DFT results

formula & symmetry & system & theory & remark & result \\
\hline
rutile GeO2 & P42/mnm & vacancy on Ge's site, charge -4 & HSE06 & a lower structure may have been missed; this charge state may not be the stable one & vacancy–O distance (6 nearest O atoms) 2.00 Å \\
monoclinic ZrO2 & - & oxygen vacancies, oxygen position with coordination number 4, net defect charge +2 & HSE06 & a lower structure may have been missed; this charge state may not be the stable one & shortest vacancy–O distance 2.24 Å; radial distance r from the vacancy to the 2nd nearest of its neighbouring O atoms 2.29 Å; shortest vacancy–Zr distance 2.35 Å; radial distance r from the vacancy to the 2nd nearest of its neighbouring Zr atoms 2.38 Å; Zr–vacancy separation for the 3rd to 4th closest Zr atoms 2.41 Å; radial distance r from the vacancy centre (3rd nearest O atom) 2.45 Å \\
sapphire (Al2O3) & - & aluminum vacancies, defect charge of -3 & HSE06 & a lower structure may have been missed; this charge state may not be the stable one & vacancy–O distance (3 nearest O atoms) 2.01 Å; distance from the vacancy to the 4th to 6th nearest O atoms 2.11 Å \\
cassiterite (SnO2) & - & tin vacancies, defect charge of -4 & r2SCAN & a lower structure may have been missed; this charge state may not be the stable one & vacancy–O distance (2 nearest O atoms) 2.12 Å; O–vacancy separation for the 3rd to 6th closest O atoms 2.23 Å \\
ZnInGaO4 & R3m & vacancy on Ga's site, ordered model, charge -3 & r2SCAN & a lower structure may have been missed; this charge state may not be the stable one & shortest vacancy–O distance 2.06 Å; vacancy–O distance (2nd to 4th nearest O atoms) 2.09 Å; distance from the vacancy site to the 5th closest O atom 2.72 Å \\
monoclinic HfO2 & - & oxygen vacancies, three-coordinate oxygen site, defect charge +2 & PBEsol & a lower structure may have been missed; this charge state may not be the stable one & shortest vacancy–O distance 2.16 Å; vacancy–Hf distance (2 nearest Hf atoms) 2.27 Å; radial distance r from the vacancy centre (3rd nearest Hf atom) 2.29 Å; radial distance r from the vacancy to the 2nd nearest of its neighbouring O atoms 2.38 Å; radial distance r from the vacancy centre (3rd nearest O atom) 2.48 Å \\